DFT results

compound & space group & system & theory & remark & result \\
\hline
SrTiO3 & Pm-3m & mode I cleavage on (111), cubic perovskite, one atomic plane's atoms partitioned between the two cleaved sides, outermost O on one side and Sr plus O on the other & HSE06 on r²SCAN geometries & not checked against measurements; in r2SCAN the structure is unstable, or nearly so, even before it's strained; may depend on the slab's thickness & relaxed work of separation (both faces together, in the 1×1 cell) 3.01 J/m² \\
AuSn & P63/mmc & mode I cleavage on (0001), structure type: NiAs, bulk layer spacing at the cut: 1.40 Å, terminations of the two faces: Sn/Au & DFT (r2SCAN) & not checked against measurements; the clean faces are a reconstruction, which may need heat to form & relaxed work of separation (both faces together, in the 1×1 cell) 1.245 J/m² \\
MoP & P-6m2 & cleavage on the (11-20) plane, WC-type structure, cut between atomic planes 1.62 Å apart, with Mo and P outermost on both sides, reconstructed in a cell of 3.18 × 11.21 Å & r²SCAN+rVV10 on r²SCAN geometries & not checked against measurements; r2SCAN probably overstates the clean faces' magnetism; may depend on the slab's thickness & relaxed work of separation (both faces together, for the lowest structure found in r2SCAN) 5.42 J/m² \\
BN & P63/mmc & mode I cleavage on (10-10), hexagonal layered crystal, split across a 1.44 Å gap between atomic planes, exposing boron and nitrogen on each side & r²SCAN+rVV10 & not checked against measurements; the clean faces are a reconstruction, which may need heat to form; may depend on the slab's thickness; the slab may have begun to change phase, so it may depend on the thickness & relaxed work of separation (both faces together, in the 1×1 cell) 4.13 J/m² \\
Mo & Im-3m & cleavage fracture on a (100) plane decorated with Rh_Mo substitutional defects, Rh coverage 2.52 atoms nm⁻² or 1 per 4 primitive 1×1 cells, no net cell charge, cleavage through a 1.58 Å interlayer gap & RPBE on rescaled r²SCAN geometries & not checked against measurements; may be of another magnetic state & relaxed work of separation (both faces together) 5.22 J/m² \\
Cu3Pt & Pm-3m & mode I cleavage on (111), L1₂ structure, mixed Cu and Pt termination on both sides, cut across a 2.13 Å interlayer gap & PBEsol on rescaled r²SCAN geometries & not checked against measurements & relaxed work of separation (both faces together, in the 1×1 cell) 3.43 J/m²; rigid work of separation (both faces together, unrelaxed) 3.44 J/m²; peak traction (in rigid separation, estimated at r2SCAN's peak opening) 26.0 GPa \\
Rh & Fm-3m & cleavage fracture on a (111) plane decorated with Ir_Rh substitutional defects, Ir coverage 4.0 atoms nm⁻² or 1 per 4 primitive 1×1 cells, no net cell charge, cleavage through a 2.19 Å interlayer gap & DFT (r2SCAN) & not checked against measurements & relaxed work of separation (both faces together) 4.62 J/m² \\
Ti2AlC & P63/mmc & mode I cleavage on (10-10), MAX-phase structure, a corrugated cut whose sides interlock by 0.88 Å, with Al outermost on both sides & RPBE on rescaled r²SCAN geometries & not checked against measurements; may be of another magnetic state & relaxed work of separation (both faces together, in the 1×1 cell) 3.56 J/m² \\
PdSi & Pnma & mode I cleavage on (100), MnP-type structure, axes b < a < c, a corrugated cut whose sides interlock by 0.03 Å, with Pd outermost on both sides, reconstructed in a cell of 6.13 × 6.91 Å & r²SCAN+rVV10 on r²SCAN geometries & not checked against measurements & relaxed work of separation (both faces together, for the lowest structure found in r2SCAN) 3.54 J/m² \\
ZnTe & F-43m & mode I cleavage on (111), complementary Zn- and Te-terminated surfaces, initial interplanar distance 2.65 Å at the cleavage plane & PBEsol on rescaled r²SCAN geometries & not checked against measurements; may depend on the slab's thickness & relaxed work of separation (both faces together, in the 1×1 cell) 1.639 J/m²; rigid work of separation (both faces together, unrelaxed) 1.87 J/m² \\
CdS & F-43m & mode I cleavage on (110), cleavage across an interplanar gap of 2.08 Å, exposing Cd and S atoms on each side & r²SCAN+rVV10 on r²SCAN geometries & not checked against measurements & relaxed work of separation (both faces together, in the 1×1 cell) 1.161 J/m²; rigid work of separation (both faces together, unrelaxed) 1.691 J/m²; peak traction (in rigid separation, estimated at r2SCAN's peak opening) 10.6 GPa \\
TaN & P-62m & mode I cleavage on (11-20), ε polymorph, d = 1.58 Å between the separated planes, N outermost on one side, Ta on the other & r²SCAN+rVV10 on r²SCAN geometries & not checked against measurements; may depend on the slab's thickness; r2SCAN probably overstates the clean faces' magnetism; the clean faces are a reconstruction, which may need heat to form & relaxed work of separation (both faces together, in the 1×1 cell) 5.67 J/m² \\